Relaxed structures from a DFT study of CH3CH2O adsorbed on Mo(110) precovered with 2.3 acac per nm²

They can include metastable forms and reference structures, such as a clean host or a free molecule. Learned potentials proposed many of the starting structures, and made any amorphous part.

A slab (C22H33Mo100O9), relaxed in rev-vdW-DF2 with the first 50 atoms held:
164
Lattice="13.6343 0 0 -4.5448 12.8545 0 0 0 25" pbc="T T F"
Mo 0 0 6
Mo 2.727 0 6
Mo 5.454 0 6
Mo 8.181 0 6
Mo 10.907 0 6
Mo -0.909 2.571 6
Mo 1.818 2.571 6
Mo 4.545 2.571 6
Mo 7.272 2.571 6
Mo 9.998 2.571 6
Mo -1.818 5.142 6
Mo 0.909 5.142 6
Mo 3.636 5.142 6
Mo 6.363 5.142 6
Mo 9.089 5.142 6
Mo -2.727 7.713 6
Mo 0 7.713 6
Mo 2.727 7.713 6
Mo 5.454 7.713 6
Mo 8.181 7.713 6
Mo -3.636 10.284 6
Mo -0.909 10.284 6
Mo 1.818 10.284 6
Mo 4.545 10.284 6
Mo 7.272 10.284 6
Mo 0.909 1.286 8.226
Mo 3.636 1.286 8.226
Mo 6.363 1.286 8.226
Mo 9.089 1.286 8.226
Mo 11.816 1.286 8.226
Mo 0 3.856 8.226
Mo 2.727 3.856 8.226
Mo 5.454 3.856 8.226
Mo 8.181 3.856 8.226
Mo 10.907 3.856 8.226
Mo -0.909 6.427 8.226
Mo 1.818 6.427 8.226
Mo 4.545 6.427 8.226
Mo 7.272 6.427 8.226
Mo 9.999 6.427 8.226
Mo -1.818 8.998 8.226
Mo 0.909 8.998 8.226
Mo 3.636 8.998 8.226
Mo 6.363 8.998 8.226
Mo 9.089 8.998 8.226
Mo -2.727 11.569 8.226
Mo 0 11.569 8.226
Mo 2.727 11.569 8.226
Mo 5.454 11.569 8.226
Mo 8.181 11.569 8.226
Mo 0.028 0 10.448
Mo 2.741 0.009 10.445
Mo 5.483 0.033 10.44
Mo 8.174 0.029 10.431
Mo 1.795 2.573 10.449
Mo -1.812 5.141 10.421
Mo 0.906 5.152 10.449
Mo 6.376 5.17 10.402
Mo 5.448 7.71 10.408
Mo 10.895 7.688 10.425
Mo -3.611 10.313 10.428
Mo 10.007 2.547 10.488
Mo 4.555 2.572 10.467
Mo 7.276 2.592 10.482
Mo 12.709 2.557 10.499
Mo 3.65 5.136 10.452
Mo 9.094 5.131 10.462
Mo -0.008 7.698 10.469
Mo 2.708 7.718 10.48
Mo 8.16 7.728 10.48
Mo -0.904 10.277 10.466
Mo 1.807 10.304 10.451
Mo 4.532 10.301 10.46
Mo 7.268 10.276 10.486
Mo 6.352 12.841 10.463
Mo 3.625 8.993 12.546
Mo 3.61 1.339 12.582
Mo 2.684 3.793 12.571
Mo 8.146 3.945 12.583
Mo 4.524 6.404 12.612
Mo 10.079 6.387 12.592
Mo -0.928 6.48 12.612
Mo 7.329 6.455 12.632
Mo -1.901 9.023 12.619
Mo 9.14 8.975 12.616
Mo -0.029 11.541 12.621
Mo 8.158 11.493 12.644
Mo 2.685 11.578 12.634
Mo 5.37 11.555 12.614
Mo 0.9 1.171 12.65
Mo 11.842 1.214 12.654
Mo 6.339 1.29 12.662
Mo 9.067 1.304 12.655
Mo -0.028 3.8 12.662
Mo 5.467 3.948 12.687
Mo 10.911 3.959 12.726
Mo 1.855 6.319 12.653
Mo 0.816 8.909 12.721
Mo 6.186 8.94 12.686
Mo -2.743 11.574 12.686
O 10.525 1.977 14.121
O 0.562 7.158 14.119
O 2.353 9.91 14.083
O 7.18 7.905 14.238
O -0.389 1.396 14.305
O 4.936 1.46 14.297
O 3.338 5.992 14.319
O 5.971 10.407 14.263
O -2.265 10.335 14.363
C 4.227 3.753 14.497
C 0.109 10.413 14.494
C 1.478 10.989 14.525
C 4.452 5.203 14.637
C 8.36 8.568 14.645
C 7.218 10.963 14.645
C -1.155 11.172 14.611
C -0.191 2.745 14.678
C 5.295 2.765 14.683
H 3.164 3.388 14.653
C 8.343 10.027 14.689
C 10.834 3.198 14.756
C 12.24 3.575 14.765
H 0.03 9.376 14.878
H 9.21 10.419 15.23
H -1.239 4.482 15.357
H 9.295 6.777 15.399
H 8.853 3.568 15.498
H 1.678 2.258 15.643
C 0.703 7.004 15.554
H 3.082 11.959 15.609
H -2.403 12.589 15.639
H 6.302 12.671 15.596
H 7.013 2 15.72
H 6.296 5.554 15.745
H 1.104 5.994 15.731
H 5.19 6.927 15.679
C 9.115 7.82 15.715
H 3.882 0.042 15.827
C 0.765 2.839 15.847
C 5.236 5.833 15.771
H -1.4 6.553 15.802
C 2.028 11.673 15.755
C 7.082 11.924 15.803
C -1.421 12.106 15.768
C 6.19 2.709 15.898
C 9.894 3.588 15.855
H 1.463 7.729 15.893
H 10.083 8.3 15.909
H 1.054 3.881 16.049
H 8.025 12.461 15.972
H 1.453 12.583 15.967
H 6.624 3.68 16.15
H 10.117 4.606 16.203
H -0.991 8.232 16.198
C -0.628 7.195 16.257
H 1.966 10.997 16.629
H 9.983 2.894 16.713
H 4.809 5.536 16.747
H 8.53 7.8 16.656
H 6.811 11.372 16.722
H -1.433 11.539 16.718
H 0.293 2.425 16.759
H 5.611 2.353 16.772
H -0.528 6.926 17.32

A slab (C22H33Mo100O9), relaxed in rev-vdW-DF2 with the first 50 atoms held:
164
Lattice="13.6343 0 0 -4.5448 12.8545 0 0 0 25" pbc="T T F"
Mo 0 0 6
Mo 2.727 0 6
Mo 5.454 0 6
Mo 8.181 0 6
Mo 10.907 0 6
Mo -0.909 2.571 6
Mo 1.818 2.571 6
Mo 4.545 2.571 6
Mo 7.272 2.571 6
Mo 9.998 2.571 6
Mo -1.818 5.142 6
Mo 0.909 5.142 6
Mo 3.636 5.142 6
Mo 6.363 5.142 6
Mo 9.089 5.142 6
Mo -2.727 7.713 6
Mo 0 7.713 6
Mo 2.727 7.713 6
Mo 5.454 7.713 6
Mo 8.181 7.713 6
Mo -3.636 10.284 6
Mo -0.909 10.284 6
Mo 1.818 10.284 6
Mo 4.545 10.284 6
Mo 7.272 10.284 6
Mo 0.909 1.286 8.226
Mo 3.636 1.286 8.226
Mo 6.363 1.286 8.226
Mo 9.089 1.286 8.226
Mo 11.816 1.286 8.226
Mo 0 3.856 8.226
Mo 2.727 3.856 8.226
Mo 5.454 3.856 8.226
Mo 8.181 3.856 8.226
Mo 10.907 3.856 8.226
Mo -0.909 6.427 8.226
Mo 1.818 6.427 8.226
Mo 4.545 6.427 8.226
Mo 7.272 6.427 8.226
Mo 9.999 6.427 8.226
Mo -1.818 8.998 8.226
Mo 0.909 8.998 8.226
Mo 3.636 8.998 8.226
Mo 6.363 8.998 8.226
Mo 9.089 8.998 8.226
Mo -2.727 11.569 8.226
Mo 0 11.569 8.226
Mo 2.727 11.569 8.226
Mo 5.454 11.569 8.226
Mo 8.181 11.569 8.226
Mo 4.566 2.56 10.404
Mo 7.262 2.555 10.411
Mo 12.724 2.569 10.411
Mo 11.803 5.118 10.427
Mo 2.716 7.72 10.424
Mo 5.426 7.693 10.421
Mo -0.919 10.26 10.434
Mo 1.822 10.295 10.45
Mo 0.03 0.01 10.467
Mo 2.751 0.011 10.482
Mo 5.45 0.005 10.477
Mo 10.934 0.004 10.451
Mo 1.803 2.576 10.478
Mo 9.989 2.566 10.461
Mo 3.63 5.121 10.455
Mo 6.388 5.141 10.48
Mo 0.903 5.156 10.495
Mo 9.074 5.156 10.478
Mo -2.725 7.709 10.453
Mo 0.024 7.7 10.482
Mo 8.186 7.724 10.465
Mo -3.631 10.276 10.459
Mo 4.551 10.279 10.462
Mo 7.284 10.288 10.47
Mo 3.654 12.84 10.472
Mo 10.978 3.821 12.516
Mo 6.369 1.207 12.641
Mo 11.846 1.208 12.63
Mo 0.811 1.329 12.609
Mo 9.019 1.361 12.61
Mo 2.795 3.841 12.584
Mo 5.461 3.854 12.629
Mo 4.56 6.496 12.588
Mo 7.222 6.461 12.631
Mo 0.86 8.941 12.65
Mo -1.859 9.01 12.565
Mo 3.7 9.012 12.601
Mo 6.408 9.021 12.63
Mo 2.724 11.536 12.602
Mo 8.233 11.545 12.615
Mo 3.66 1.406 12.7
Mo 8.185 3.727 12.721
Mo -0.032 3.879 12.737
Mo -1.029 6.404 12.661
Mo 9.985 6.382 12.656
Mo 1.949 6.486 12.707
Mo 9.173 9.056 12.701
Mo 0.107 11.438 12.668
Mo -2.613 11.604 12.697
Mo 5.574 11.631 12.721
O 10.245 0.521 14.108
O 2.2 0.7 14.07
O 8.507 5.717 14.111
O 4.052 10.687 14.097
O 1.948 4.928 14.159
O 4.971 0.928 14.31
O 5.794 6.229 14.283
O 1.029 7.53 14.321
O 8.635 10.216 14.368
C 4.903 9.571 14.509
C 6.274 10.14 14.522
C 5.605 4.873 14.639
C 7.533 9.37 14.621
C 6.829 4.057 14.704
C 0.734 4.469 14.732
C -0.214 6.947 14.665
C 0.361 12.434 14.716
C 8.226 4.492 14.753
C -0.298 5.497 14.806
C -2.275 12.312 14.757
H 6.367 11.165 14.933
C -0.92 11.801 14.876
H 6.684 3.133 15.277
H -1.162 8.799 15.271
H 2.434 12.387 15.343
H -1.172 5.184 15.386
C 9.949 0.628 15.526
H 3.269 8.537 15.498
H -0.868 10.878 15.46
H 9.102 1.325 15.633
H 10.175 4.272 15.636
H 3.722 5.268 15.628
H -4.233 12.508 15.606
H 1.651 2.749 15.653
C -0.987 7.781 15.662
H 8.774 7.947 15.656
C 4.314 8.831 15.689
C 1.444 12.076 15.71
C 4.658 4.723 15.809
H 7.032 7.651 15.839
C 7.796 8.436 15.779
H 11.522 2.06 15.863
C 0.952 3.556 15.913
C 9.114 4.236 15.933
H -1.967 7.331 15.878
H 4.886 7.913 15.877
H 1.472 10.993 15.895
C -3.224 12.198 15.914
H 5.061 12.493 15.874
H 4.413 3.663 15.971
H 11.986 0.375 16.213
H 0 3.099 16.219
C 11.167 1.105 16.283
H -3.284 11.154 16.251
H 8.905 3.254 16.375
H -0.416 7.871 16.607
H 4.343 9.47 16.592
H 8.943 5.004 16.712
H 5.13 5.119 16.729
H 7.806 9.006 16.727
H 1.253 12.598 16.668
H 1.359 4.119 16.775
H -2.893 12.83 16.759
H 10.921 1.254 17.346

A slab (C22H33Mo100O9), relaxed in rev-vdW-DF2 with the first 50 atoms held:
164
Lattice="13.6343 0 0 -4.5448 12.8545 0 0 0 25" pbc="T T F"
Mo 0 0 6
Mo 2.727 0 6
Mo 5.454 0 6
Mo 8.181 0 6
Mo 10.907 0 6
Mo -0.909 2.571 6
Mo 1.818 2.571 6
Mo 4.545 2.571 6
Mo 7.272 2.571 6
Mo 9.998 2.571 6
Mo -1.818 5.142 6
Mo 0.909 5.142 6
Mo 3.636 5.142 6
Mo 6.363 5.142 6
Mo 9.089 5.142 6
Mo -2.727 7.713 6
Mo 0 7.713 6
Mo 2.727 7.713 6
Mo 5.454 7.713 6
Mo 8.181 7.713 6
Mo -3.636 10.284 6
Mo -0.909 10.284 6
Mo 1.818 10.284 6
Mo 4.545 10.284 6
Mo 7.272 10.284 6
Mo 0.909 1.286 8.226
Mo 3.636 1.286 8.226
Mo 6.363 1.286 8.226
Mo 9.089 1.286 8.226
Mo 11.816 1.286 8.226
Mo 0 3.856 8.226
Mo 2.727 3.856 8.226
Mo 5.454 3.856 8.226
Mo 8.181 3.856 8.226
Mo 10.907 3.856 8.226
Mo -0.909 6.427 8.226
Mo 1.818 6.427 8.226
Mo 4.545 6.427 8.226
Mo 7.272 6.427 8.226
Mo 9.999 6.427 8.226
Mo -1.818 8.998 8.226
Mo 0.909 8.998 8.226
Mo 3.636 8.998 8.226
Mo 6.363 8.998 8.226
Mo 9.089 8.998 8.226
Mo -2.727 11.569 8.226
Mo 0 11.569 8.226
Mo 2.727 11.569 8.226
Mo 5.454 11.569 8.226
Mo 8.181 11.569 8.226
Mo 2.741 0.01 10.442
Mo 5.482 0.033 10.441
Mo 8.173 0.027 10.432
Mo -1.806 5.149 10.409
Mo 0.904 5.152 10.45
Mo 6.378 5.166 10.408
Mo 5.448 7.707 10.408
Mo 10.896 7.691 10.423
Mo -3.612 10.315 10.426
Mo 1.806 10.303 10.45
Mo 0.024 0.004 10.45
Mo 10.01 2.55 10.495
Mo 1.79 2.575 10.453
Mo 4.555 2.572 10.468
Mo 7.275 2.59 10.486
Mo 12.709 2.562 10.502
Mo 3.651 5.135 10.452
Mo 9.091 5.129 10.46
Mo -0.006 7.702 10.468
Mo 2.708 7.716 10.479
Mo 8.16 7.727 10.478
Mo -0.905 10.278 10.465
Mo 4.531 10.299 10.461
Mo 7.268 10.276 10.484
Mo 6.349 12.841 10.46
Mo 3.622 8.987 12.545
Mo 0.897 1.17 12.646
Mo 3.606 1.338 12.581
Mo 2.679 3.793 12.571
Mo 8.167 3.931 12.6
Mo 4.525 6.401 12.611
Mo 7.339 6.448 12.628
Mo 10.08 6.397 12.583
Mo -0.923 6.488 12.607
Mo -1.902 9.026 12.618
Mo 9.14 8.978 12.615
Mo -0.031 11.541 12.622
Mo 5.368 11.543 12.614
Mo 8.149 11.493 12.645
Mo 2.676 11.568 12.632
Mo 11.801 1.188 12.671
Mo 6.336 1.281 12.658
Mo 9.075 1.308 12.653
Mo -0.051 3.8 12.682
Mo 5.47 3.946 12.694
Mo 10.908 3.974 12.693
Mo 1.855 6.314 12.654
Mo 0.818 8.915 12.721
Mo 6.187 8.932 12.681
Mo -2.745 11.579 12.683
O 0.563 7.158 14.114
O 2.349 9.908 14.087
O 10.503 1.735 14.248
O 7.172 7.894 14.236
O -0.398 1.389 14.284
O 4.925 1.462 14.292
O 3.34 6.001 14.32
O 5.957 10.391 14.266
O -2.269 10.338 14.359
C 4.213 3.754 14.494
C 0.105 10.413 14.498
C 1.475 10.986 14.529
H 3.146 3.392 14.644
C 4.445 5.203 14.64
C 8.351 8.557 14.638
C 7.201 10.95 14.642
C -1.159 11.174 14.611
C -0.258 2.744 14.674
C 5.277 2.765 14.692
C 10.737 3.057 14.685
C 12.127 3.513 14.742
C 8.336 10.02 14.667
H 0.022 9.378 14.884
H 9.2 10.414 15.213
H -1.409 4.422 15.343
H 8.739 3.417 15.411
H 9.28 6.774 15.418
C 0.703 7.002 15.551
H 3.079 11.962 15.609
H -2.405 12.597 15.633
H 6.288 12.636 15.64
H 1.608 2.326 15.675
H 6.291 5.534 15.749
H 1.121 5.999 15.725
H 5.201 6.92 15.679
C 9.101 7.821 15.72
H 3.88 0.039 15.832
H 6.961 1.978 15.765
C 9.78 3.506 15.758
C 5.234 5.826 15.773
H -1.389 6.506 15.799
C 2.026 11.674 15.757
C 7.074 11.889 15.819
C -1.427 12.108 15.767
C 6.143 2.696 15.926
C 0.667 2.865 15.866
H 1.45 7.739 15.892
H 10.071 8.301 15.91
H 9.96 4.555 16.03
H 8.017 12.431 15.982
H 1.449 12.583 15.968
H 0.905 3.916 16.084
H 6.582 3.661 16.195
C -0.633 7.169 16.25
H -1.017 8.198 16.183
H 1.966 10.999 16.631
H 9.896 2.878 16.664
H 4.803 5.537 16.75
H 8.515 7.816 16.659
H 6.827 11.315 16.731
H -1.448 11.54 16.716
H 5.539 2.343 16.784
H 0.194 2.422 16.763
H -0.528 6.911 17.315

A slab (C22H33Mo100O9), relaxed in rev-vdW-DF2 with the first 50 atoms held:
164
Lattice="13.6343 0 0 -4.5448 12.8545 0 0 0 25" pbc="T T F"
Mo 0 0 6
Mo 2.727 0 6
Mo 5.454 0 6
Mo 8.181 0 6
Mo 10.907 0 6
Mo -0.909 2.571 6
Mo 1.818 2.571 6
Mo 4.545 2.571 6
Mo 7.272 2.571 6
Mo 9.998 2.571 6
Mo -1.818 5.142 6
Mo 0.909 5.142 6
Mo 3.636 5.142 6
Mo 6.363 5.142 6
Mo 9.089 5.142 6
Mo -2.727 7.713 6
Mo 0 7.713 6
Mo 2.727 7.713 6
Mo 5.454 7.713 6
Mo 8.181 7.713 6
Mo -3.636 10.284 6
Mo -0.909 10.284 6
Mo 1.818 10.284 6
Mo 4.545 10.284 6
Mo 7.272 10.284 6
Mo 0.909 1.286 8.226
Mo 3.636 1.286 8.226
Mo 6.363 1.286 8.226
Mo 9.089 1.286 8.226
Mo 11.816 1.286 8.226
Mo 0 3.856 8.226
Mo 2.727 3.856 8.226
Mo 5.454 3.856 8.226
Mo 8.181 3.856 8.226
Mo 10.907 3.856 8.226
Mo -0.909 6.427 8.226
Mo 1.818 6.427 8.226
Mo 4.545 6.427 8.226
Mo 7.272 6.427 8.226
Mo 9.999 6.427 8.226
Mo -1.818 8.998 8.226
Mo 0.909 8.998 8.226
Mo 3.636 8.998 8.226
Mo 6.363 8.998 8.226
Mo 9.089 8.998 8.226
Mo -2.727 11.569 8.226
Mo 0 11.569 8.226
Mo 2.727 11.569 8.226
Mo 5.454 11.569 8.226
Mo 8.181 11.569 8.226
Mo 12.72 2.547 10.435
Mo 9.964 2.583 10.445
Mo 6.347 5.136 10.383
Mo 11.792 5.112 10.424
Mo 3.63 5.158 10.446
Mo 2.723 7.721 10.41
Mo 5.461 7.727 10.449
Mo 1.825 10.272 10.419
Mo 9.978 10.26 10.429
Mo 0.014 0.002 10.479
Mo 2.698 0.018 10.454
Mo 5.443 0.004 10.492
Mo 8.173 0.008 10.499
Mo 10.931 0.011 10.462
Mo 1.837 2.57 10.451
Mo 4.562 2.56 10.468
Mo 7.244 2.557 10.481
Mo 0.899 5.14 10.464
Mo 9.073 5.156 10.497
Mo -2.717 7.725 10.457
Mo -0.003 7.711 10.469
Mo 8.204 7.702 10.482
Mo -0.918 10.302 10.453
Mo 4.54 10.303 10.468
Mo 7.276 10.28 10.46
Mo 2.68 3.886 12.531
Mo 9.109 1.276 12.618
Mo 11.763 1.366 12.573
Mo -0.027 3.909 12.619
Mo 5.392 3.868 12.591
Mo 10.955 3.867 12.601
Mo 8.153 3.952 12.647
Mo 4.562 6.428 12.566
Mo -0.92 6.459 12.643
Mo 0.941 9.027 12.572
Mo 3.624 9.009 12.63
Mo 6.388 9.005 12.581
Mo 9.03 8.969 12.648
Mo -2.696 11.479 12.622
Mo -0.009 11.607 12.557
Mo 3.582 1.262 12.716
Mo 0.923 1.366 12.714
Mo 7.124 6.415 12.676
Mo 10.063 6.443 12.665
Mo 1.902 6.54 12.67
Mo -1.764 9.081 12.681
Mo 2.678 11.553 12.713
Mo 5.498 11.63 12.652
Mo 8.247 11.579 12.745
Mo 6.403 1.293 12.793
O 13.075 0.761 14.116
O 4.991 2.345 14.11
O 1.473 4.831 14.052
O 5.097 9.858 14.058
O 10.297 4.99 14.259
O 9.162 7.499 14.261
O -0.42 9.03 14.313
O 2.18 0.897 14.377
O 7.809 1.24 14.393
C 0.165 5.296 14.492
C 0.293 6.77 14.459
C 3.83 10.359 14.536
C 3.975 11.826 14.464
C -0.821 7.714 14.621
C 9.045 4.452 14.658
C 7.946 5.421 14.749
C 7.964 6.88 14.684
H 5.013 12.221 14.701
C -2.451 12.374 14.678
C 2.891 12.777 14.713
H 1.311 7.159 14.764
C -3.754 11.764 14.828
C 8.551 12.357 14.775
H -0.355 12.121 15.164
H 7.101 5.051 15.34
H 4.604 4.739 15.401
H -3.729 10.819 15.38
C 4.902 2.587 15.539
H -0.22 3.441 15.537
H 3.097 3.793 15.539
H 7.125 8.711 15.466
H 9.941 2.717 15.577
H 3.565 8.516 15.604
C -1.35 11.904 15.597
C -0.321 4.527 15.7
H -2.545 8.408 15.712
C 9.214 3.507 15.825
C -1.743 7.662 15.815
C 7.252 7.658 15.764
C 3.359 9.588 15.752
H -1.402 10.822 15.771
H 6.689 12.745 15.778
H 5.935 2.625 15.92
C 4.144 3.853 15.871
H -1.383 4.736 15.88
H -2.226 6.681 15.904
H 2.275 9.692 15.893
H 5.803 0.44 16.05
H 4.383 1.723 15.984
H 6.255 7.237 15.958
C 7.667 12.291 15.991
C 2.148 12.667 16.021
H 8.265 3.019 16.082
H 1.832 11.636 16.209
H 7.509 11.245 16.291
H 0.265 4.804 16.597
H -1.414 12.433 16.569
H 9.581 4.064 16.708
H 7.838 7.628 16.703
H -1.174 7.872 16.741
H 3.881 9.925 16.667
H 7.363 0.124 16.846
H 8.124 12.833 16.84
H 4.149 3.995 16.964
